Simulation summary

rev-vdW-DF2 gives the reaction TiF4* → TiF3* + F* on Al-terminated γ-TiAl(110) precovered with 6.6 C2H5 per nm² (cell cross-section 1.37 nm^2) (remark: this method missed its lab check on clean surfaces' barriers; the surface itself rearranges; the layer rearranges into a higher form than its reference, and a lower one may exist; may include a further rebuilding of the surface; any barrier to entering the layer is left out) a transition-state energy relative to the gas-phase reactant of 0.06 eV.

r²SCAN on HSE06 geometries gives the N_{Ge}–Oᵢ complex in diamond-cubic germanium (at the measured lattice, charge 0, spin 1/2, about C1 symmetry, nucleus: Ge with 3 Ge at 2.45 Å, with the most spin) (remark: the isotropic part lacks core polarization) an isotropic component of the germanium-73 hyperfine tensor of -173 MHz and a ⁷³Ge dipolar hyperfine constant T (A∥ = a_iso + 2T) of -21.9 MHz.

harmonic transition-state theory on r²SCAN+rVV10//rev-vdW-DF2 gives dmap* + HCOOH* → Hdmap* + HCOO* on Cu(111) (Hdmap: 1-dimethylamino-2-propanol, dmap: 1-dimethylamino-2-propoxide) (remark: the same calculation in rev-vdW-DF2 missed its lab check on barriers; no saddle, as the path falls straight to the products) a log10(kf/s⁻¹) at 200 °C, per site at unit coverages of 11.9, a log10(kf/s⁻¹) at 300 °C, per site at unit coverages of 12.0, a log10(kf/s⁻¹) at 400 °C, per site at unit coverages of 12.0 and a log10 of the site-normalized backward rate constant in s⁻¹ at unit coverages, 300 °C of 11.7.

DD-PBE0 on HSE06 geometries predicts that B on Si's site next to Se on Si's site in diamond cubic Si [Fd-3m] (charge 0, spin 1/2, about Cs symmetry, nucleus: Si with 4 Si at 2.36 Å, 5.85 Å from the atom with the most spin, mean of 4 alike) (remark: probably depends on the cell's size) has a net spin within the atom's Voronoi cell of 0.006 electrons.

r²SCAN predicts that an In atom (bonded to 5 O; 2.61 Å from the defect) at interstitial H (charge -1; as a hydroxyl; nearest metals In at 2.6 Å, In at 2.6 Å, In at 2.7 Å, In at 2.8 Å and In at 3.1 Å) in In-Ga-Zn oxide (amorphous, 10:1:1 metal atomic ratio) (remark: such values missed their lab check, which had only other elements; a learned potential made the glass; it may ionize in a larger cell; metals trap two of the electrons, and in HSE06 such forms are almost never as stable as charge +1) has a ¹¹⁵In C_Q of -194 MHz and a ηQ of 0.67.

r²SCAN+rVV10 predicts that the reaction Br(g) → Br(surface) on initially bare Rh(100), after adsorbing 0.9 Br per nm² (1.15 nm² cell) (remark: this method missed its lab check; its electronic state is in doubt) has an average reaction energy from zero to this coverage of -3.98 eV.

harmonic transition-state theory on r²SCAN+rVV10//rev-vdW-DF2 gives SiH₃Cl* → SiH₃* + Cl* on a NiSi(111) slab (Ni/Si-terminated) with a preadsorbed Cl coverage of 6.9 nm⁻² (cell cross-section 1.16 nm^2) (remark: the same calculation in rev-vdW-DF2 missed its lab check on clean surfaces' barriers; the surface itself rearranges; the layer rearranges into a higher form than its reference, and a lower one may exist; DFT didn't follow the whole path) a log10 kf(200 °C) in s⁻¹ of -3.7, a log10 kf(300 °C) in s⁻¹ of -1.3, a log10 kf(400 °C) in s⁻¹ of 0.3 and a log10 of the unblocked reaction probability per gas-surface encounter at 300 °C (no blocking by the layer) of -13.8.

HSE06 on r²SCAN geometries predicts that an O atom (bonded to 2 In and 1 Ga; 3.32 Å from the defect) at an O vacancy holding one H (charge +1; as H on metal; the missing O was bonded to 3 In and 1 Ga; nearest metals In at 2.1 Å, In at 2.1 Å, Ga at 2.4 Å, In at 2.6 Å and In at 3.6 Å) in amorphous indium gallium oxide with an atomic In:Ga ratio of 3:1 (remark: such values missed their lab check; a learned potential made the glass) has an oxygen-17 quadrupolar coupling C_Q of 6.12 MHz.